formula, space group, system, method, remark, enthalpy of formation [eV per atom], measured
Na2Ag4S3, C2/m, -, r2SCAN meta-GGA, -, -0.53, -
Zn6Te4SSe, P-4m2, -, DFT-LDA, -, -0.52, -
triclinic InAlAg₂Cl₈, "P1̄, #2", -, r2SCAN meta-GGA, doubtful: it includes the strain energy of another functional's geometry, -1.22, -
monoclinic AlGaP₂, "Cm, #8", -, revPBE+D3(BJ), doubtful: it includes the strain energy of another functional's geometry, -0.44, -
rhombohedral SnSb₂Se₂Te₂, "R3m, #160", "two-dimensional structure, 1-layer-thick film", rev-vdW-DF2, -, -0.20, -
monoclinic ZnMg₃Cd₄Se₃Te₅, "Pm, #6", -, r2SCAN meta-GGA, -, -0.83, -
hexagonal NbSe₂, "P6₃/mmc, #194", -, PET-OMat-S (machine-learned potential), doubtful: it includes the strain energy of another functional's geometry, -0.81, -
hexagonal HfPbSi₃O₉, "P6̄c2, #188", -, DFT-LDA, doubtful: it includes the strain energy of another functional's geometry, -3.06, -
monoclinic AlGaIn₂Sb₃As, "Pm, #6", -, DFT-LDA, -, -0.12, -
tetragonal Al₄ZnPd, "I422, #97", -, DFT (PBE), -, -0.28, -
monoclinic Al₃GaTiZr₃, "Pm, #6", -, MACE-MPA-0 (machine-learned potential), -, -0.43, -
MnP-type NiSi, "Pnma, #62", -, DFT (PBEsol), doubtful: it includes the strain energy of another functional's geometry, -0.58, formation enthalpy -20.6 kcal/mol (298 K)
rhombohedral InGaO₃, "R3̄, #148", -, DFT-LDA, doubtful: it includes the strain energy of another functional's geometry, -2.03, -
trigonal CuIrRb₂Cs₂C₄, "P3m1, #156", -, DFT (PBEsol), -, 0.23, -
Zr2Au, I4/mmm, -, PET-MAD-S 1.6 (machine-learned potential), doubtful: it relaxed to a cell whose proportions differ from the given one's by over 8%, -0.46, -
SnSSe, Cm, "sheet, 1 layer", DFT-LDA, doubtful: it includes the strain energy of another functional's geometry, -0.38, -